Computed values

* Ti6MoGe (Amm2): a learned potential, harmonic, on a structure that the potential relaxed and DFT didn't lowest optical phonon at Γ (negative if imaginary) by a learned potential 72 cm⁻¹, highest phonon at Γ without the LO shift by a learned potential 300 cm⁻¹, lowest phonon among the waves that double the cell (negative if imaginary) by a learned potential -72 cm⁻¹, most imaginary phonon (negative, or 0 if there is none) by a learned potential -72 cm⁻¹, top of the phonon spectrum by a learned potential 314 cm⁻¹
* LiRhIn2 (Fm-3m): DFT-r2SCAN calculated band gap 0.00 eV
* Rb2Te3 (Pnma): DFT-r2SCAN electronic permittivity 6.97, lowest optical vibration at Γ 26 cm⁻¹, highest vibration at Γ, with the longitudinal shift 161 cm⁻¹
* Ta2BSe2 (R-3m): r2SCAN+D4 volume 18.0 Å³ per atom
* InPS4 (Cmcm): optB86b-vdW formation energy -0.36 eV per atom
* SrPt (Cmcm): DFT-r2SCAN density 8.88 g/cm³, energy above competing phases 34 meV/atom, cohesive energy 4.61 eV/atom, states at Fermi level 0.14 per eV per atom
* LiPbLaCl6 (P3): DD-RSH-CAM with spin-orbit coupling calculated excess of the least direct gap over the band gap by DD-RSH-CAM 0.44 eV
* CaMg2Cu2 (I4/mmm): DFT-r2SCAN volume 20.5 Å³ per atom
* ErOAt (P4/nmm): r2SCAN+rVV10 formation energy -2.95 eV per atom
* MgCdSnSe4 (Pnma): DFT-r2SCAN density 5.13 g/cm³, energy above competing phases 24 meV/atom, cohesive energy 3.11 eV/atom
* La2CuPaO6 (P63/mmc), temperature: 300: Boltzmann equation in PET-MAD, on a structure that the potential relaxed and DFT didn't mean lattice thermal conductivity with one isotope of each element at 300 K by the Boltzmann equation in a learned potential 5.82 W/(m K), mean width of the phonons, as a share of their frequency, at 300 K by the Boltzmann equation in a learned potential 2.8 %, share of the lattice thermal conductivity that is tunnelling between modes at 300 K by the Boltzmann equation in a learned potential 6 %, share of the heat-carrying phonons' scattering that is by four-phonon collisions at 300 K by the Boltzmann equation in a learned potential 7 %, free path beyond which half of the heat is carried at 300 K by the Boltzmann equation in a learned potential 32.1 nm
* LaTcRu (Imma): DFT-r2SCAN formation energy -0.05 eV per atom